| Crystal | Space group | Method | Result |
|---|---|---|---|
| Nb4Ni2C | Fd-3m | r²SCAN | rms displacement along one axis at 298 K (Nb) 0.064 Å; rms displacement along one axis at 298 K (Ni) 0.074 Å; rms displacement along one axis at 298 K (C) 0.064 Å |
| spinel Ho2MgSe4 | - | r²SCAN+rVV10 | rms displacement along one axis at 298 K (Ho) 0.103 Å; rms displacement along one axis at 298 K (Mg) 0.110 Å; rms displacement along one axis at 298 K (Se) 0.103 Å |
| Cd2 Na1 P3 Zn2 | R-3m | r²SCAN | rms displacement along one axis at 298 K (Na) 0.141 Å; rms displacement along one axis at 298 K (Cd) 0.127 Å; rms displacement along one axis at 298 K (Zn) 0.114 Å; rms displacement along one axis at 298 K (P) 0.109 Å |
| As1 Mn1 Rb1 | P4/nmm | r²SCAN+rVV10 | rms displacement along one axis at 298 K (Rb) 0.127 Å; rms displacement along one axis at 298 K (Mn) 0.102 Å; rms displacement along one axis at 298 K (As) 0.100 Å |
| Sr2ZnGe2O7 | P-421m | r²SCAN | rms displacement along one axis at 298 K (Sr) 0.099 Å; rms displacement along one axis at 298 K (Zn) 0.088 Å; rms displacement along one axis at 298 K (Ge) 0.077 Å; rms displacement along one axis at 298 K (O) 0.110 Å |
| Y3MgAlS7 | P63 | r²SCAN | rms displacement along one axis at 298 K (Y) 0.091 Å; rms displacement along one axis at 298 K (Mg) 0.088 Å; rms displacement along one axis at 298 K (Al) 0.087 Å; rms displacement along one axis at 298 K (S) 0.087 Å |
| LiNbO3-type magnesium metastannate | - | r²SCAN | rms displacement along one axis at 298 K (Mg) 0.069 Å; rms displacement along one axis at 298 K (Sn) 0.053 Å; rms displacement along one axis at 298 K (O) 0.069 Å |
| LaCu2 | P6/mmm | r²SCAN | rms displacement along one axis at 298 K (La) 0.109 Å; rms displacement along one axis at 298 K (Cu) 0.117 Å |
| Al4 Ba1 O7 | Pmn2_1 | r²SCAN | rms displacement along one axis at 298 K (Ba) 0.117 Å; rms displacement along one axis at 298 K (Al) 0.075 Å; rms displacement along one axis at 298 K (O) 0.098 Å |
| Ba1 In2 P2 | P2_1/m | r²SCAN+rVV10 | rms displacement along one axis at 298 K (Ba) 0.109 Å; rms displacement along one axis at 298 K (In) 0.099 Å; rms displacement along one axis at 298 K (P) 0.096 Å |
| L12 Pt3Ag | Pm-3m | r²SCAN | rms displacement along one axis at 298 K (Pt) 0.077 Å; rms displacement along one axis at 298 K (Ag) 0.077 Å |
| Mn5SiB2 | I4/mcm | r²SCAN | rms displacement along one axis at 298 K (Mn) 0.059 Å; rms displacement along one axis at 298 K (Si) 0.060 Å; rms displacement along one axis at 298 K (B) 0.067 Å |
| high-pressure uranyl oxide | - | r²SCAN | rms displacement along one axis at 298 K (U) 0.064 Å; rms displacement along one axis at 298 K (O) 0.096 Å |
| As2 Ba2 Ca2 O1 | I4/mmm | r²SCAN+rVV10 | rms displacement along one axis at 298 K (Ba) 0.099 Å; rms displacement along one axis at 298 K (Ca) 0.094 Å; rms displacement along one axis at 298 K (As) 0.092 Å; rms displacement along one axis at 298 K (O) 0.092 Å |
| Cs4SrI6 | R-3c | r²SCAN+rVV10 | rms displacement along one axis at 298 K (Cs) 0.194 Å; rms displacement along one axis at 298 K (Sr) 0.149 Å; rms displacement along one axis at 298 K (I) 0.180 Å |
| Ba4 Ir3 Nb1 O12 | R-3m | r²SCAN | rms displacement along one axis at 298 K (Ba) 0.084 Å; rms displacement along one axis at 298 K (Ir) 0.054 Å; rms displacement along one axis at 298 K (Nb) 0.056 Å; rms displacement along one axis at 298 K (O) 0.085 Å |
| diindium pentatelluride(I) | - | r²SCAN+rVV10 | rms displacement along one axis at 298 K (In) 0.164 Å; rms displacement along one axis at 298 K (Te) 0.155 Å |
| digallium tritelluride | I4_1md | r²SCAN+rVV10 | rms displacement along one axis at 298 K (Ga) 0.136 Å; rms displacement along one axis at 298 K (Te) 0.155 Å |
| Ga1 K1 O6 Se2 | Pnma | r²SCAN | rms displacement along one axis at 298 K (K) 0.131 Å; rms displacement along one axis at 298 K (Ga) 0.082 Å; rms displacement along one axis at 298 K (Se) 0.083 Å; rms displacement along one axis at 298 K (O) 0.108 Å |
| H6 Na1 Rb2 Rh1 | P-3m1 | r²SCAN | rms displacement along one axis at 298 K (Rb) 0.166 Å; rms displacement along one axis at 298 K (Na) 0.166 Å; rms displacement along one axis at 298 K (Rh) 0.125 Å; rms displacement along one axis at 298 K (H) 0.194 Å |
| Mn2 S4 V1 | P-1 | r²SCAN | rms displacement along one axis at 298 K (Mn) 0.097 Å; rms displacement along one axis at 298 K (V) 0.086 Å; rms displacement along one axis at 298 K (S) 0.088 Å |
| As1 Gd2 O8 V1 | I-4m2 | r²SCAN | rms displacement along one axis at 298 K (Gd) 0.069 Å; rms displacement along one axis at 298 K (V) 0.068 Å; rms displacement along one axis at 298 K (As) 0.067 Å; rms displacement along one axis at 298 K (O) 0.096 Å |
| As1 Cr1 Se3 | Pnma | r²SCAN+rVV10 | rms displacement along one axis at 298 K (Cr) 0.093 Å; rms displacement along one axis at 298 K (As) 0.131 Å; rms displacement along one axis at 298 K (Se) 0.106 Å |
| Ba1 F8 La2 | C2/m | r²SCAN | rms displacement along one axis at 298 K (Ba) 0.108 Å; rms displacement along one axis at 298 K (La) 0.088 Å; rms displacement along one axis at 298 K (F) 0.139 Å |